First-principles data

r2SCAN+rVV10 predicts that HgInGaS4 [I-4] has a magnetic moment per atom of 0.0 μ_B/atom.
HSE06 gives thiogallate-type CdAl2S4 a magnetic moment per atom of 0.0 μ_B/atom.
r²SCAN predicts that LiSbO2 [C2/c] has a magnetic moment per atom of 0.0 μ_B/atom.
r²SCAN gives TeO2 [P3_221] a magnetic moment per atom of 0.0 μ_B/atom.
r²SCAN predicts that MnCu2P2 [P-4m2] has a magnetic moment per atom of 0.7 μ_B/atom.
r²SCAN gives B8S15 [Cm] a magnetic moment per atom of 0.0 μ_B/atom.
r²SCAN gives ordered AuGa0.5Al1.5 [Pn-3m] a magnetic moment per atom of 0.0 μ_B/atom.
r²SCAN predicts that Zr2O [P-3m1] has a magnetic moment per atom of 0.0 μ_B/atom.
r2SCAN+rVV10 predicts that OsAsP [Pmn2_1] has a magnetic moment per atom of 0.0 μ_B/atom.
r²SCAN predicts that MgFe2P2 [I4/mmm] has a magnetic moment per atom of 0.0 μ_B/atom.
r²SCAN gives Li4MoPtSi2 [P-4m2] a magnetic moment per atom of 0.0 μ_B/atom.
r²SCAN gives Li2AlF5 [Immm] a magnetic moment per atom of 0.0 μ_B/atom.
r2SCAN+rVV10 gives ordered K1.5Na0.5AuAs [C2/m] a magnetic moment per atom of 0.0 μ_B/atom.
r²SCAN predicts that Na3ScGe2O7 [Pnma] has a magnetic moment per atom of 0.0 μ_B/atom.
GGA-PBE gives Fe2Be3Zn [R-3m] a magnetic moment per atom of 0.7 μ_B/atom.
r²SCAN predicts that heazlewoodite-type Ni3Se2 has a magnetic moment per atom of 0.0 μ_B/atom.